Formula	Symmetry	Method	Remark	ω_max(Γ) [cm^-1]
NbCo2Cu	P3m1	MACE-MPA-0 (machine-learned potential)	without LO-TO splitting	235